First-principles data

Task: estimate the ωB97M-V//ωB97X-D3(BJ) result for the Cl⁻ + SiOBr⁺ ion-pair channel of gas-phase SiOClBr under electron impact (remark: not checked against measurements).
Answer: thermochemical threshold energy at 0 K 9.74 eV

Task: estimate the CCSD(T)//ωB97X-D3(BJ) result for the gas-phase dissociative electron attachment e⁻ + WCpH2 → WCpH + H⁻ (remark: not checked against measurements; a ground state's spin is unsure).
Answer: thermochemical threshold energy at 0 K 2.24 eV

Task: estimate the PBE0-D3(BJ)//ωB97X-D3(BJ) result for the gas-phase dissociative electron attachment e⁻ + Cu(NEt2) → Cu + NEt2⁻ (remark: not checked against measurements).
Answer: thermochemical threshold energy at 0 K 1.22 eV

Q: What does r2SCAN-D4//ωB97X-D3(BJ) give for the gas-phase ion-pair formation e⁻ + TaF5(OMe2) → TaF4(OMe2)⁺ + F⁻ + e⁻ (remark: not checked against measurements)?
A: The thermochemical threshold energy at 0 K is 9.25 eV.

Q: What does PBE0-D3(BJ)//ωB97X-D3(BJ) give for the gas-phase dissociative ionization e⁻ + PH(NH2) → PH⁺ + NH2 + 2 e⁻ (remark: not checked against measurements; a structure keeps a stray imaginary mode)?
A: The thermochemical threshold energy at 0 K is 13.54 eV.

Q: What does ωB97M-V//ωB97X-D3(BJ) give for the gas-phase dissociative electron attachment e⁻ + Si(OH)(OEt)3 → Si(OEt)3 + OH⁻ (remark: not checked against measurements)?
A: The thermochemical threshold energy at 0 K is 4.24 eV.

Task: estimate the r2SCAN-D4//ωB97X-D3(BJ) result for the gas-phase ion-pair formation e⁻ + HfCl4(NH3) → HfCl3(NH3)⁺ + Cl⁻ + e⁻ (remark: not checked against measurements).
Answer: thermochemical threshold energy at 0 K 7.45 eV

Q: What does B2GP-PLYP-D3(BJ)//ωB97X-D3(BJ) give for the dissociative ionization channel Mn(allyl)(g) + e⁻ → Mn(g) + allyl⁺(g) + 2 e⁻ (remark: not checked against measurements)?
A: The thermochemical threshold energy at 0 K is 8.93 eV.

Task: estimate the CCSD(T)//ωB97X-D3(BJ) result for the fragmentation of gaseous AlCl₂(SH) into AlCl₂ and SH⁻ upon electron capture (remark: not checked against measurements).
Answer: thermochemical threshold energy at 0 K 1.76 eV

Task: estimate the PBE0-D3(BJ)//ωB97X-D3(BJ) result for the gas-phase dissociative ionization e⁻ + SiHFBrI → SiHBrI⁺ + F + 2 e⁻ (remark: not checked against measurements).
Answer: thermochemical threshold energy at 0 K 13.71 eV

Q: What does ωB97M-V//ωB97X-D3(BJ) give for the Br-loss channel forming AlFBr⁻ in DEA to gaseous AlFBr₂ (remark: not checked against measurements)?
A: The thermochemical threshold energy at 0 K is 1.83 eV.

Task: estimate the ωB97M-V//ωB97X-D3(BJ) result for the dipolar dissociation (DD) channel e⁻ + MnO(OH) → [OH]⁻ + [MnO]⁺ + e⁻ (gas phase) (remark: not checked against measurements; spin-contaminated).
Answer: thermochemical threshold energy at 0 K 10.53 eV

Q: What does ωB97M-V//ωB97X-D3(BJ) give for dissociative ionization of gas-phase CBrI₂ by electron impact to give CI₂⁺ + Br + 2e⁻ (remark: not checked against measurements)?
A: The thermochemical threshold energy at 0 K is 10.64 eV.

Q: What does CCSD(T)//ωB97X-D3(BJ) give for the gas-phase electron-impact dissociative ionization AlH(OH) + e⁻ → H⁺ + Al(OH) + 2e⁻ (remark: not checked against measurements)?
A: The thermochemical threshold energy at 0 K is 15.05 eV.

Q: What does PBE0-D3(BJ)//ωB97X-D3(BJ) give for the gas-phase ion-pair formation e⁻ + SnMe2(NH2)2 → SnMe2(NH2)⁺ + NH2⁻ + e⁻ (remark: not checked against measurements)?
A: The thermochemical threshold energy at 0 K is 8.73 eV.

Task: estimate the ωB97M-V//ωB97X-D3(BJ) result for the gas-phase dissociative ionization e⁻ + SiMe2(NCO) → SiMe2 + NCO⁺ + 2 e⁻ (remark: not checked against measurements).
Answer: thermochemical threshold energy at 0 K 15.61 eV

Q: What does CCSD(T)//ωB97X-D3(BJ) give for the gas-phase ion-pair formation e⁻ + SbI3 → SbI2⁺ + I⁻ + e⁻ (remark: not checked against measurements)?
A: The thermochemical threshold energy at 0 K is 6.78 eV.

Task: estimate the PBE0-D3(BJ)//ωB97X-D3(BJ) result for the gas-phase dissociative ionization e⁻ + ZnHMe → ZnH⁺ + CH3 + 2 e⁻ (remark: not checked against measurements).
Answer: thermochemical threshold energy at 0 K 10.95 eV

Task: estimate the r2SCAN-D4//ωB97X-D3(BJ) result for the Br⁻ + GaH₂⁺ ion-pair channel of gas-phase GaH₂Br under electron impact (remark: not checked against measurements).
Answer: thermochemical threshold energy at 0 K 7.81 eV

Task: estimate the ωB97M-V//ωB97X-D3(BJ) result for dissociative ionization of gas-phase CHClBr by electron impact to give CClBr⁺ + H + 2e⁻ (remark: not checked against measurements).
Answer: thermochemical threshold energy at 0 K 12.65 eV

Q: What does PBE0-D3(BJ)//ωB97X-D3(BJ) give for dissociative ionization of gas-phase MnO(OH)₂ by electron impact to give Mn(OH)₂⁺ + O + 2e⁻ (remark: not checked against measurements)?
A: The thermochemical threshold energy at 0 K is 12.15 eV.

Q: What does ωB97M-V//ωB97X-D3(BJ) give for the Br-loss channel forming LaBr₂⁻ in DEA to gaseous LaBr₃ (remark: not checked against measurements)?
A: The thermochemical threshold energy at 0 K is 3.28 eV.

Q: What does r2SCAN-D4//ωB97X-D3(BJ) give for the F⁻ + SbBr₂⁺ ion-pair channel of gas-phase SbFBr₂ under electron impact (remark: not checked against measurements)?
A: The thermochemical threshold energy at 0 K is 9.36 eV.

Q: What does B2GP-PLYP-D3(BJ)//ωB97X-D3(BJ) give for free-electron capture by gas-phase B₂Cl₄ with loss of neutral BCl₂ to form BCl₂⁻ (parent molecule: diboron tetrachloride) (remark: not checked against measurements)?
A: The thermochemical threshold energy at 0 K is 3.04 eV.